Calculated properties

[r2SCAN on HSE06 geometries] Si, pair made of substitutional Se and substitutional Te (SeSi–TeSi), charge +1, spin 1/2, about C3v symmetry, nucleus: Si with 4 Si at 2.35 to 2.36 Å, 3.68 Å from the atom with the most spin, mean of 6 alike (remark: probably depends on the cell's size; sensitive to the k-mesh): Voronoi spin population of the atom = 0.011 electrons
[r2SCAN on HSE06 geometries] zircon-type HfSiO₄, pair made of a Si-on-Hf antisite defect and a Hf monovacancy (SiHf–VHf), charge 0, spin 1, about C1 symmetry, nucleus: Si with 4 O at 1.61 to 1.70 Å, 1.7 Å from the atom with the most spin: Voronoi spin population of the atom = -0.009 electrons
[HSE06] monoclinic HfO₂, pair made of Hf-site W and interstitial H (W_{Hf}–Hᵢ), charge +1, spin 1, about C1 symmetry, nucleus: W with 7 O at 2.01 to 2.19 Å, part of the defect and with the most spin: Voronoi spin population of the atom = 1.530 electrons, PAW-sphere s spin population of the atom = 0.073 electrons, PAW-sphere p spin population of the atom = 0.006 electrons, N_d↑ − N_d↓ in the atom's PAW sphere = 1.450 electrons, f-electron spin density integrated over the atomic PAW sphere = 0.001 electrons
[DD-PBE0 on HSE06 geometries] 4H-SiC (P63mc), Rh on Si's site, 4H polytype, charge -1, spin 1, on the hexagonal site of Si, about Cs symmetry, nucleus: Rh with 4 C at 2.01 to 2.08 Å, part of the defect and with the most spin (remark: the ground state is unsure): Voronoi spin population of the atom = 0.861 electrons